DFT results

1. a-SiO2 (4.1 OH/nm²), reaction O-[C4H12NSi]* + Ru(acac)3 → O-Ru(acac)2* + [C4H12NSi]acac (Ru(acac)3 = tris(acetylacetonato)ruthenium) at a full inhibitor layer of bis(dimethylamino)dimethylsilane (bound by SiMe2(NMe2)2 + H* → SiC4H12N* + C2H7N; 2.1 per nm²), less one molecule per cell,, 1.45 nm² cell: r2SCAN+rVV10 (remark: not checked against measurements; one patch of a glass that a learned potential made; the reference layer relaxed to a lower form; the slab has a lower form) transition-state energy relative to the separated reactants 2.26 eV, activation energy from the adsorbed state 3.48 eV, energy of the adsorbed products relative to the separated reactants 1.17 eV, reaction energy between isolated reactants and isolated products 1.70 eV
2. amorphous HfO2 with 6.7 OH per nm², reaction O-[C3H9Si]* + HfCp2Me2 → O-Hf(C5H5)2Me* + [C3H9Si]Me (HfCp2Me2 = bis(cyclopentadienyl)dimethylhafnium) at a full inhibitor layer of (dimethylamino)trimethylsilane (bound by SiMe3(NMe2) + H* → SiC3H9* + C2H7N; 2.5 per nm²), less one molecule per cell,, 1.19 nm² cell: rev-vdW-DF2//r2SCAN+rVV10 (remark: not checked against measurements; a higher saddle may lie on the way; an unconfirmed saddle; one patch of a glass that a learned potential made) transition-state energy relative to the separated reactants 2.45 eV, activation energy from the adsorbed state 3.32 eV
3. bare ruthenium(0001), reaction Hf(NMe2)4 → Hf(NMe2)3* + NMe2* (Hf(NMe2)4 = tetrakis(dimethylamido)hafnium) at a full inhibitor layer of hexamethyldisilazane (bound by SiMe3(NHSiMe3) → Si2C6H18N* + ½ H2; 1.9 per nm²), 1.57 nm² cell: r2SCAN+rVV10 (remark: not checked against measurements; an unconfirmed saddle; the inhibitors move aside, over an unknown barrier) transition-state energy relative to the separated reactants 0.59 eV, activation energy from the adsorbed state 1.29 eV, shift of the transition-state energy by the inhibitor, inhibited less uninhibited surface, each at its best site 3.78 eV
4. amorphous Al2O3 with 7.2 OH per nm², reaction Mo(NMe2)4 → Mo(NMe2)3* + NMe2* (with one of the surface's OH pulled off it and onto the Mo in the product's settled form, so that the unit has no bond to the surface; Mo(NMe2)4 = tetrakis(dimethylamido)molybdenum), 1.11 nm² cell: optB88-vdW//r2SCAN+rVV10 (remark: r2SCAN+rVV10 missed its lab check on barriers; a higher saddle may lie on the way; a structure isn't fully relaxed; crowded by its periodic images; one patch of a glass that a learned potential made; other bonds change too; the slab has a lower form) transition-state energy relative to the separated reactants -0.12 eV
5. a-TiO2 (4.1 OH/nm²), reaction [C6H5N]H* + Ru(EtCp)2 → [C6H5N]Ru(EtCp)* + EtCpH (Ru(EtCp)2 = bis(ethylcyclopentadienyl)ruthenium) at a full inhibitor layer of aniline (bound by aniline + OH* → C6H6N* + H2O; 2.7 per nm²), less one molecule per cell,, 1.46 nm² cell: HSE06-D3(BJ)//r2SCAN+rVV10 (remark: not checked against measurements; an unconfirmed saddle; one patch of a glass that a learned potential made) transition-state energy relative to the separated reactants 1.40 eV, activation energy from the adsorbed state 2.69 eV
6. β-Si3N4(0001) surface terminated with 6.0 OH nm⁻² and 6.0 NH nm⁻², reaction N-H* + Hf(NMe2)4 → N-Hf(NMe2)3* + HNMe2 (Hf(NMe2)4 = tetrakis(dimethylamido)hafnium) at a full inhibitor layer of (dimethylamino)trimethylsilane (bound by SiMe3(NMe2) + H* → SiC3H9* + C2H7N; 2.0 per nm²), 1.50 nm² cell: optB88-vdW//r2SCAN+rVV10 (remark: not checked against measurements; from a constrained structure, not a true saddle; the slab has a lower form) transition-state energy relative to the separated reactants 5.23 eV, activation energy from the adsorbed state 5.94 eV, shift of the transition-state energy by the inhibitor, inhibited less uninhibited surface, each at its best site 5.73 eV
7. bare tungsten(110), reaction [C2H3O2]* + MoOF4 → F* + [C2H3O2]MoOF3* at a full inhibitor layer of acetic acid (bound by AcOH → C2H3O2* + ½ H2; 7.4 per nm²), 1.48 nm² cell: r2SCAN+rVV10 (remark: not checked against measurements; a higher saddle may lie on the way; from a constrained structure, not a true saddle) transition-state energy relative to the separated reactants 1.10 eV
8. bare copper(111), reaction RuO4 → RuO3* + O* at a full inhibitor layer of benzenethiol (bound by PhSH → C6H5S* + ½ H2; 5.4 per nm²), 1.48 nm² cell: r2SCAN+rVV10 (remark: not checked against measurements; the top may be a constrained point on the way into the layer) transition-state energy relative to the separated reactants 2.60 eV, shift of the transition-state energy by the inhibitor, inhibited less uninhibited surface, each at its best site 5.41 eV
9. bare molybdenum(110), reaction Ru(EtCp)2 → C14H17Ru* + H* (by C-H scission; Ru(EtCp)2 = bis(ethylcyclopentadienyl)ruthenium) at a full inhibitor layer of (dimethylamino)trimethylsilane (bound by SiMe3(NMe2) → SiC5H14N* + ½ H2; 2.0 per nm²), 1.54 nm² cell: r2SCAN+rVV10 (remark: not checked against measurements; the inhibitors move aside, over an unknown barrier) transition-state energy relative to the separated reactants 0.58 eV, activation energy from the adsorbed state 1.35 eV, shift of the transition-state energy by the inhibitor, inhibited less uninhibited surface, each at its best site 3.67 eV, energy of the adsorbed products relative to the separated reactants -0.50 eV
10. bare TiN(100), reaction Mo(cht)(CO)3 → Mo(cht)(CO)2* + CO* (Mo(cht)(CO)3 = tricarbonyl(cycloheptatriene)molybdenum) at a full inhibitor layer of acetic acid (bound by AcOH → C2H3O2* + ½ H2; 5.6 per nm²), less one molecule per cell,, 1.78 nm² cell: r2SCAN+rVV10 (remark: not checked against measurements; a higher saddle may lie on the way; from a constrained structure, not a true saddle) transition-state energy relative to the separated reactants -0.21 eV, activation energy from the adsorbed state 0.95 eV, shift of the transition-state energy by the inhibitor, inhibited less uninhibited surface, each at its best site 0.85 eV